Computed values

HSE06 run on Lu-substituted wurtzite GaN (33.3% cation-site substitution), stress-free, one quasi-random Ga32Lu16N48 cell, single domain (remark: not checked against measurements) finished: piezoelectric constant e33 = 1.72 C/m2, piezoelectric constant e31 = -0.56 C/m2, piezoelectric constant e15 = -0.28 C/m2, piezoelectric stress constant e31,f of a clamped thin film = -1.47 C/m2
PBEsol run on Pca21-phase Hf₀.₅Zr₀.₅O₂ doped with 12.5% Gd and 6.25% Ti (cation-site basis) and containing 3.12% compensating O vacancies (O-site basis), stress-free, one quasi-random Hf13Zr13Gd4Ti2O62 cell, single domain, axis 1 the long one and 3 along the polarization as counted from fluorite (remark: not checked against measurements; the polar phase is strongly distorted) finished: piezoelectric constant e33 = -0.66 C/m2, piezoelectric constant e31 = -0.54 C/m2, piezoelectric constant e32 = -0.58 C/m2, piezoelectric constant e15 = 0.05 C/m2, piezoelectric constant e24 = 0.74 C/m2
LDA run on wurtzite GaN with Sr on 25% of the cation sites and Ge on 25% of the cation sites, stress-free, one quasi-random Ga24Sr12Ge12N48 cell, single domain (remark: not checked against measurements; the gap is narrow, which makes responses unsure) finished: piezoelectric constant e33 = 0.91 C/m2, piezoelectric constant e31 = -0.30 C/m2, piezoelectric constant e15 = -0.22 C/m2, piezoelectric stress constant e31,f of a clamped thin film = -0.65 C/m2
LDA run on wurtzite Zn₀.₆₇Mg₀.₃₃O doped with Hf (2.08% of cation sites), charge-compensated by cation vacancies (2.08% of cation sites), stress-free, one quasi-random Zn30Mg16HfO48 cell, single domain (remark: not checked against measurements) finished: piezoelectric constant e33 = 1.85 C/m2, piezoelectric constant e31 = -0.61 C/m2, piezoelectric constant e15 = -0.43 C/m2, piezoelectric stress constant e31,f of a clamped thin film = -1.98 C/m2
PBEsol run on wurtzite AlN with Sc on 41.7% of the cation sites, (0001) film at -2% biaxial strain, one quasi-random Al28Sc20N48 cell, single domain (remark: not checked against measurements) finished: piezoelectric constant e33 = 2.18 C/m2, piezoelectric constant e31 = -0.79 C/m2, piezoelectric constant e15 = -0.34 C/m2, piezoelectric stress constant e31,f of a clamped thin film = -2.28 C/m2
HSE06 run on Y-substituted wurtzite Al₀.₆₇Sc₀.₃₃N (4.17% cation-site substitution), stress-free, one quasi-random Al30Sc16Y2N48 cell, single domain (remark: not checked against measurements) finished: piezoelectric constant e33 = 2.63 C/m2, piezoelectric constant e31 = -0.74 C/m2, piezoelectric constant e15 = -0.23 C/m2, piezoelectric stress constant e31,f of a clamped thin film = -2.54 C/m2
PBEsol run on polar orthorhombic (Pca21) ZrO₂ with Mg on 6.25% of the cation sites and compensating vacancies on 3.12% of the O sites, (001) film at +2% biaxial strain, one quasi-random Zr30Mg2O62 cell, single domain, axis 1 the long one and 3 along the polarization as counted from fluorite (remark: not checked against measurements) finished: piezoelectric constant e33 = -1.63 C/m2, piezoelectric constant e31 = -2.15 C/m2, piezoelectric constant e32 = -1.83 C/m2, piezoelectric constant e15 = -0.28 C/m2, piezoelectric constant e24 = 0.67 C/m2
LDA run on (Li, Y)-codoped w-ZnO with Li on 4.17% and Y on 4.17% of cation sites, stress-free, one quasi-random Zn44Li2Y2O48 cell, single domain (remark: not checked against measurements) finished: piezoelectric constant e33 = 1.55 C/m2, piezoelectric constant e31 = -0.72 C/m2, piezoelectric constant e15 = -0.53 C/m2, piezoelectric stress constant e31,f of a clamped thin film = -1.62 C/m2